Formula & Symmetry & System & Functional & Remark & Result & expt. \\
\hline
BeNa$_2$Se$_2$ & Ibam & - & DFT-r2SCAN & - & elastic shear modulus 18 GPa; elastic modulus (E) 46 GPa & - \\
CLiN & Pnma & - & derived from r²SCAN and from AFQMC on cohesion (with the RPA's size correction) & - & volumetric cohesive energy from auxiliary-field quantum Monte Carlo 0.2909 eV/Å³ & - \\
tetragonal O$_4$SrW & - & - & G0W0 with the Bethe-Salpeter equation (from r²SCAN) & - & calculated optical bandgap at the G0W0/BSE level 5.20 eV; lowest direct exciton energy (G0W0+BSE) 5.20 eV; calculated electron–hole binding energy counted in the optical gap E$_{opt}$ 1.88 eV & - \\
CoGaNa$_2$O$_4$ & R$\bar{3}$m & - & DFT-HSE06 & - & magnetization M 0.00 μB per atom & - \\
ferroelectric LiO$_3$Ta & - & - & DFT-r2SCAN & - & ΔE$_f$ -2.95 eV atom⁻¹ & formation enthalpy = -1419.2 kJ/mol (hexagonal, 298 K) \\
As$_2$LuNi$_4$ & P4$_2$/mnm & - & PBEsol+DMFT at 600 K with a fixed double counting, paramagnetic & - & PM-state E$_{gap}$ (DMFT) 0.0 eV; mass renormalisation factor within DMFT 1.41; DMFT electronic specific heat coefficient per formula unit 12.8 mJ/(mol K²); max. local √⟨m_z²⟩ (DMFT) 1.00 Bohr magnetons; maximum persistent local moment μ$_{loc}$ (one Cartesian component, paramagnetic DMFT) 0.09 Bohr magnetons & - \\
GaSiTa$_3$ & Pmc2$_1$ & - & DFT-r2SCAN & - & volume per atom 16.0 Å3/atom & - \\
BaGa4Se7 & Pc & (001) surface & DFT-r2SCAN & may be polar & surface energy γ 0.42 J m-2 & - \\
CuAuSn & I4/mmm & - & DFT-r2SCAN & - & ΔE$_f$ -0.06 eV atom⁻¹ & - \\
Ag$_5$Au$_2$Pd$_2$(1$\bar{2}$2) & P$\bar{1}$ & - & DFT-r2SCAN & - & vacuum work function 4.71 eV & - \\
Cu3Au-type Ir$_3$Ta & - & - & DFT-r2SCAN & - & ΔE$_f$ -0.76 eV atom⁻¹ & - \\
Be$_2$Te$_3$Zn & Imm2 & - & DFT-r2SCAN & - & elastic shear modulus 36 GPa; elastic modulus (E) 88 GPa & - \\
monoclinic O$_6$SbScSr$_2$ & - & - & DFT-r2SCAN & - & volume per atom 13.0 Å3/atom & - \\
AlCa$_2$Zn$_7$ & P$\bar{4}$m2 & - & DFT-PBEsol & - & volume per atom 18.2 Å3/atom & - \\
Ba$_3$Nb$_2$O$_9$Zr & P$\bar{3}$m1 & - & DFT-r2SCAN & the magnetic order is undecided & largest atomic magnetic moment 0.11 Bohr magnetons; μ_0M_s 0.03 T; Fermi-level spin polarization magnitude 4 %; min(E$_{non}$-FM) − E$_{FM}$ 0.0 meV per magnetic atom & - \\
CdZn$_2$Zr$_2$ & I4/mmm & - & DFT-r2SCAN & the magnetic order is undecided & magnetization M 0.00 μB per atom & - \\